Simulation summary

When NiIr6Ga5 (#71) is calculated with r2SCAN with spin–orbit coupling, the magnetocrystalline anisotropy coefficient is 0.94 MJ/m³ and the magnetocrystalline energy is 0.95 meV per magnetic atom.
When Ni3Pd3Pt2 (Immm) is calculated with r2SCAN with spin–orbit coupling, the magnetocrystalline anisotropy coefficient is 0.72 MJ/m³, the magnetocrystalline energy is 0.16 meV per magnetic atom, the magnetic anisotropy field HK is 3.7 T, the κ (magnetic hardness) is 1.96 and the theoretical (BH)_max is 47 kJ/m³.
We ran r2SCAN with spin–orbit coupling on Cr4ZnC2As (P-6m2) and found that its magnetocrystalline anisotropy coefficient is -0.44 MJ/m³ and its magnetocrystalline energy is -0.067 meV per magnetic atom.
We ran r2SCAN with spin–orbit coupling on V3RuIr2 (#123) and found that its magnetocrystalline anisotropy coefficient is 0.44 MJ/m³ and its magnetocrystalline energy is 0.11 meV per magnetic atom.
When CaEuH2Br2 (P4mm) is calculated with r2SCAN with spin–orbit coupling, the magnetocrystalline anisotropy coefficient is 0.71 MJ/m³, the magnetocrystalline energy is 0.54 meV per magnetic atom, the magnetic anisotropy field HK is 2.7 T, the κ (magnetic hardness) is 1.41 and the theoretical (BH)_max is 89 kJ/m³.
When GdSeF (P4/nmm) is calculated with r2SCAN with spin–orbit coupling, the magnetocrystalline anisotropy coefficient is 0.75 MJ/m³ and the magnetocrystalline energy is 0.26 meV per magnetic atom.
When SrCo2GaN (Cmcm) is calculated with r2SCAN with spin–orbit coupling, the magnetocrystalline anisotropy coefficient is 0.60 MJ/m³ and the magnetocrystalline energy is 0.14 meV per magnetic atom.
We ran r2SCAN with spin–orbit coupling on NiRh4Cu (#123) and found that its magnetocrystalline anisotropy coefficient is -0.87 MJ/m³ and its magnetocrystalline energy is -0.14 meV per magnetic atom.